First-principles data

## AlHg<sub>2</sub>AgS<sub>4</sub> (No. 121)
r2SCAN meta-GGA results
electron effective mass: 0.14 electron masses

## Zr2Sn (P4/nmm), (100) surface, 10.2 Å film
SCAN+rVV10 results
remark: doubtful: it includes the strain energy of another functional's geometry
surface energy: 2.01 J/m²

## Co<sub>2</sub>Y<sub>2</sub>Mg<sub>3</sub> (No. 65), neutral vacancy on the Y sublattice, 35-atom host supercell
GAM results
density of states within about 0.4 eV of the Fermi level: 0.843 states/eV per atom
spin polarisation near the Fermi level: -29.70 %
net spin moment of the cell: 8.694 μB
largest spin moment on one atom: 1.550 μB

## FeMnPtPd2Ni3 (Pm)
optB86b-vdW results
density of states within about 0.4 eV of the Fermi level: 1.087 states/eV per atom
spin polarisation near the Fermi level: -41.55 %
largest spin moment on one atom: 3.488 μB